Calculated properties

DFT (r2SCAN) gives CrRh6Ga (P4/mmm) a worst-axis resistivity scaling figure of merit ρ0 × λ of 18.4 ×10⁻¹⁶ Ω m².
DFT (r2SCAN) gives CoNi14Ga (Amm2) a worst-axis resistivity scaling figure of merit ρ0 × λ of 11.3 ×10⁻¹⁶ Ω m² and a degree of transport spin polarisation of 60 %.
DFT (r2SCAN) predicts that Ba3AuSn3 (C2/m) has a worst-axis resistivity scaling figure of merit ρ0 × λ of 225 ×10⁻¹⁶ Ω m².
DFT (r2SCAN) gives Co6NiPd (C2/m) a worst-axis resistivity scaling figure of merit ρ0 × λ of 9.13 ×10⁻¹⁶ Ω m² and a degree of transport spin polarisation of 59 %.
DFT (r2SCAN) predicts that La2Pt3Sb (Fmmm) has a worst-axis resistivity scaling figure of merit ρ0 × λ of 85.5 ×10⁻¹⁶ Ω m².
DFT (r2SCAN) predicts that Tm2Ni2Al (Immm) has a worst-axis resistivity scaling figure of merit ρ0 × λ of 27.3 ×10⁻¹⁶ Ω m².
DFT (r2SCAN) gives Ba2MgRh2 (Immm) a worst-axis resistivity scaling figure of merit ρ0 × λ of 27.0 ×10⁻¹⁶ Ω m².
DFT (r2SCAN) predicts that CaRhSn5 (P4/mmm) has a worst-axis resistivity scaling figure of merit ρ0 × λ of 22.1 ×10⁻¹⁶ Ω m².
DFT (r2SCAN) gives Ca2Ni2In (Cmmm) a worst-axis resistivity scaling figure of merit ρ0 × λ of 15.6 ×10⁻¹⁶ Ω m² and a degree of transport spin polarisation of 12 %.
r2SCAN+rVV10 gives Rb3Y2HfS6 (C2/m) a worst-axis resistivity scaling figure of merit ρ0 × λ of 87.5 ×10⁻¹⁶ Ω m².
r2SCAN+U+rVV10 gives Tl3NiCl6 (P21/c) a worst-axis resistivity scaling figure of merit ρ0 × λ of 172 ×10⁻¹⁶ Ω m² and a degree of transport spin polarisation of 19 %.
DFT (r2SCAN) predicts that ZnZr6N3 (P21/m) has a worst-axis resistivity scaling figure of merit ρ0 × λ of 49.6 ×10⁻¹⁶ Ω m².
DFT (r2SCAN) predicts that Sr2AuSn (P21/m) has a worst-axis resistivity scaling figure of merit ρ0 × λ of 92.6 ×10⁻¹⁶ Ω m².
DFT (r2SCAN) gives Mo2CoNi (Pmm2) a worst-axis resistivity scaling figure of merit ρ0 × λ of 13.2 ×10⁻¹⁶ Ω m².
DFT (r2SCAN) predicts that Ti5Ga2Si2 (Cmce) has a worst-axis resistivity scaling figure of merit ρ0 × λ of 46.8 ×10⁻¹⁶ Ω m².
DFT (r2SCAN) predicts that Y2FeRu3 (R-3m) has a worst-axis resistivity scaling figure of merit ρ0 × λ of 19.5 ×10⁻¹⁶ Ω m² and a degree of transport spin polarisation of 5 %.